{"compound": "monoclinic Ga2Au3Y", "space_group": "C2/m", "method": "r2SCAN meta-GGA", "single-crystal elastic constant C46 [GPa]": -5.5}
{"compound": "tetragonal Nb4Ta3Ti", "space_group": "P4/mmm", "method": "r2SCAN meta-GGA", "single-crystal elastic constant C11 [GPa]": 219, "single-crystal elastic constant C12 [GPa]": 145, "single-crystal elastic constant C13 [GPa]": 140, "single-crystal elastic constant C33 [GPa]": 233, "single-crystal elastic constant C44 [GPa]": 33.0, "single-crystal elastic constant C66 [GPa]": 47.2}
{"compound": "double perovskite MnNiNd2O6", "method": "r2SCAN+U", "single-crystal elastic constant C11 [GPa]": 299, "single-crystal elastic constant C12 [GPa]": 146, "single-crystal elastic constant C13 [GPa]": 132, "single-crystal elastic constant C22 [GPa]": 224, "single-crystal elastic constant C23 [GPa]": 108, "single-crystal elastic constant C33 [GPa]": 315}
{"compound": "orthorhombic Sn6Sc5Y5", "space_group": "Amm2", "method": "r2SCAN meta-GGA", "single-crystal elastic constant C44 [GPa]": 52.6, "single-crystal elastic constant C55 [GPa]": 47.0, "single-crystal elastic constant C66 [GPa]": 46.6}
{"compound": "orthorhombic GaCo3Y4", "space_group": "Pmm2", "method": "r2SCAN meta-GGA", "single-crystal elastic constant C44 [GPa]": 21.5, "single-crystal elastic constant C55 [GPa]": 31.6, "single-crystal elastic constant C66 [GPa]": 39.8}
{"compound": "monoclinic SnAl4Se7", "space_group": "Pc", "method": "r2SCAN+rVV10", "single-crystal elastic constant C11 [GPa]": 77.8, "single-crystal elastic constant C12 [GPa]": 18.8, "single-crystal elastic constant C13 [GPa]": 12.5, "single-crystal elastic constant C22 [GPa]": 61.0, "single-crystal elastic constant C23 [GPa]": 14.7, "single-crystal elastic constant C33 [GPa]": 65.5}
{"compound": "orthorhombic Rh6FeMg5", "space_group": "Immm", "method": "r2SCAN meta-GGA", "single-crystal elastic constant C11 [GPa]": 244, "single-crystal elastic constant C12 [GPa]": 102, "single-crystal elastic constant C13 [GPa]": 73.3, "single-crystal elastic constant C22 [GPa]": 208, "single-crystal elastic constant C23 [GPa]": 99.7, "single-crystal elastic constant C33 [GPa]": 242}
{"compound": "orthorhombic PtRhNbTa", "space_group": "Pmmm", "method": "r2SCAN meta-GGA", "single-crystal elastic constant C44 [GPa]": 140, "single-crystal elastic constant C55 [GPa]": 138, "single-crystal elastic constant C66 [GPa]": 158}